First-principles data

Task: estimate the r2SCAN result for ordered NiGe0.75Si0.25 (Pm).
Answer: Re εr at 633 nm wavelength 3.2 and imaginary part of the relative permittivity at 633 nm 24

Task: estimate the r2SCAN result for Sn6Ni6Sc (P6/mmm).
Answer: Re εr at 633 nm wavelength 7.2 and imaginary part of the relative permittivity at 633 nm 21